First-principles data

Formula; Symmetry; Case; Functional; Remark; Result
BiRe2O6; C2/c, monoclinic; r2SCAN structure, axes b < c < a; r2SCAN + spin-orbit coupling + Boltzmann transport with a constant relaxation time; "the same calculation in r2SCAN missed its lab check on Hall coefficients for a constant mean free path; so anisotropic that a polycrystal's value can lie far from the mean"; ordinary weak-field Hall coefficient at 295 K (negative if electron-like) (averaged over directions) -2.77 ×10⁻¹⁰ m³/C
the reaction Mo(PF3)6(g) + 3 O2(g) → Mo(s) + 6 POF3(g); -; -; optB88-vdW//rev-vdW-DF2; this method missed its lab check, putting depositions too far uphill; "electronic reaction energy -13.42 eV; reaction free energy with each gas at 1 bar (200 °C) -14.73 eV; reaction free energy with each gas at 1 bar (300 °C) -14.99 eV; reaction free energy with each gas at 1 bar (400 °C) -15.23 eV"